Calculated properties

Calculations on AgBaLaO6Te (space group F-43m, #216) with HSE06@PBE yield a computed VBM–CBM gap of 2.28 eV. With r²SCAN, we obtain for ZrNb5N6 (space group R32) (+4.5% biaxial strain in the (10-10) plane, other dimensions held) a mean nearest-neighbor separation of 2.255 Å, a minimum first-shell distance around Nb of 2.234 Å and a first-shell Nb bond distance (max.) of 2.341 Å. With GLLB-SC, we obtain for ordered Zr0.5Ti0.5O2 (space group P4/nbm, #125) a CBM effective mass of 4.04 m₀. With PBEsol, we obtain for ordered Sn1.5Ge0.5C (space group P3m1, #156) (under biaxial strain of -2.4% in the (0001) plane) a strain perpendicular to the (0001) plane of 2.458 %.